According to PET-MAD-S 1.6 (machine-learned potential), Sc2GeSe4 [Fd-3m] has a wavenumber of the lowest-lying optical phonon at the Brillouin zone centre (negative if imaginary) of 75.64 cm⁻¹, a directionally averaged lattice thermal conductivity κ_L at 300 K of 2.040 W/m-K and a mean phonon thermal conductivity κ_ph at 300 K, excluding phonon-isotope scattering of 2.063 W/m-K.

According to GFN1-xTB (tight binding), SnGeSi4 [P3m1, trigonal] has a bulk elastic modulus of 74 GPa.

At the v2-sregTM level, In3NaP2S2 [P-4m2, tetragonal] shows a reciprocal of the direction-averaged inverse hole effective mass of 0.392 m_0.

At the PBEsol level, TlRb2CsCl6 [R3, rhombohedral] shows an E_form of -1.5 eV/atom.

At the PET-OMat-S (machine-learned potential) level, Mg2HgZn2Te5 [R3m] shows an E_form of -0.6 eV/atom.

At the SCAN+rVV10 level, BaSi6N8O [Imm2, orthorhombic] (-3.6% biaxial strain in the (001) plane, other dimensions held) shows a computed minimum vertical band gap of 4.995 eV.

At the HISS level, AlIr3V2 [P4/mmm, tetragonal] shows a computed band gap of 0.0 eV.

At the TASK level, InGaS2 [P3m1] shows a conduction-band effective mass of 0.27 m_0.

At the PBEsol level, Ir3Nb [Pm-3m, cubic] shows an EPC constant λ of 0.217 and a mean free path l_e of conduction electrons at 300 K of 18.94 nm.

According to HSE06, MgAg2SiS4 [Pmn21] has a computed band gap of 2.9 eV.

According to PBEsol, Li2PtH4 [I4/mmm] has a volume per atom of 9 A^3/atom.

According to PBEsol+DMFT, L12 GaFe3 (+2% biaxial strain in the (001) plane, other dimensions held) has a max. long-lived d moment (PM state) of 1.991 μ_B and a maximum instantaneous local moment of a d shell of 2.436 μ_B.

According to SevenNet-0+D3(BJ) (machine-learned potential), GaBiO3 [Cm, monoclinic] (remark: without LO-TO splitting) has an ω_max(Γ) of 624 cm⁻¹.

According to mBEEF, AuTa4SiC2 [P-6m2, hexagonal] has a volume per atom of 14 A^3/atom.

According to HISS, AlP2 [P6/mmm, hexagonal] (remark: doubtful: the k-mesh, or the interpolation on it, may be too coarse) has a N(E) within ~0.2 eV of E_F of 0.309 states/eV per atom.

At the r2SCAN level, SnSrCl6 [Fm-3m, cubic] shows an E_form of -1.7 eV/atom.